DFT results

Task: estimate the hybrid DFT (HSE06) result for NaZnP (space group P-6m2).
Answer: total magnetic moment per atom 0.0 μ_B/atom

Q: What does DFT (r2SCAN) give for KNaLiP (space group F-43m)?
A: The atomic volume is 21 Å³ per atom.

Task: estimate the DFT (r2SCAN) result for hafnium dioxide (space group P42/nmc).
Answer: density 10.50 g cm⁻³, decomposition energy ΔE_d (compound minus competing phases) 48 meV per atom and cohesive energy of the solid 7.77 eV/atom
When HfO2 (monoclinic, P21/c) is measured, the cohesive energy is 7.6959 eV per atom (0 K). When HfO2 (phase not stated) is measured, the density is 10.2 g/cm³.

Q: What does DFT (r2SCAN) give for Ni2HfGa (space group Fm-3m)?
A: The E_f is -0.6 eV/atom.